Zr7NiSrO16 (P1) by r2SCAN0 (remark: the magnetic order is undecided) => largest atomic moment 1.72 μB, magnetisation 0.07 T
Pb2Pt (I4/mcm) by r2SCAN+rVV10 (remark: with spin-orbit coupling) => energy above competing phases 67 meV/atom
Y2ZnS4 (Pnma) by DD-RSH-CAM with spin-orbit coupling => calculated excess of the least direct gap over the band gap by DD-RSH-CAM 0.00 eV
TiSi (Cmcm) by r²SCAN => volume 15 Å³ per atom
Zr7InN8 (Fm-3m), neutral nitrogen monovacancy by r²SCAN => change of the net moment by a vacancy 0.00 μB
Sr3Si2As4 (C2/c) by r²SCAN => calculated least direct gap 1.25 eV
Ni5B2 (C2/c), (1 1 -1) surface, ISPIN = 1 by RPBE => surface energy 1.9 J/m²
Ga3Nb2Hf3 (P6_3/mcm), (21-30) surface by r²SCAN => surface energy 2.4 J/m²
rutile TiO2 (P4_2/mnm), helium at an interstitial site by r²SCAN => binding energy of one added He atom -1.86 eV, volume that one added He atom takes up 4.4 Å³, change of the cell's net moment with one He atom added 0.00 μB
Au2BaAs4 (Fddd), (0 0 1) surface by r2SCAN+rVV10 (remark: may be polar) => surface energy 0.8 J/m²
Ag2CdSiTeS3 (Cm), (001) surface by r²SCAN (remark: may be polar) => surface energy 0.8 J/m²
CaB2O6 (Immm) by r²SCAN => volume 12 Å³ per atom
Ga4HgRh5 (P4/mmm) by r²SCAN => mean energy of a set of vacancies 0.47 eV
SO2 (Aea2) by r2SCAN+rVV10 => formation energy -1.1 eV per atom
Ni4ZrHf2Si4 (Immm) by PBEsol => bulk modulus 189 GPa
Sn2CuZr (P4/nmm) by r²SCAN => formation energy -0.3 eV per atom
Nb4PdCo2Se12 (C2/m) by r2SCAN+rVV10 => barrier to sliding 3.30 meV/Å², barrier to sliding, at the harder gap if there are two 3.30 meV/Å²
ZnLi2GeS4 (Pc) by r²SCAN => static permittivity that screens a point charge 7.2
MgPr2Si2 (P4/mbm), (3 0 1) surface by r²SCAN => work function 3.4 eV
L12 ScPd3 (Pm-3m), (111) surface by r²SCAN => surface energy 1.6 J/m²
ZnAs (Pbca) by r2SCAN+D4 => magnetic moment 0.0 μB per atom
Pd2PuSi2 (I4/mmm) by r²SCAN => density 9.87 g/cm³, energy above competing phases -57 meV/atom, cohesive energy 4.99 eV/atom, states at Fermi level 0.85 per eV per atom
CoFe7 (Im-3m), aluminum at an interstitial site by r²SCAN (remark: with one Fe atom pushed out of its site, sensitive to the k-mesh) => voltage for one added Al atom -1.46 V
BiCdSb (P1) by r2SCAN+rVV10 (remark: with spin-orbit coupling) => energy above competing phases 126 meV/atom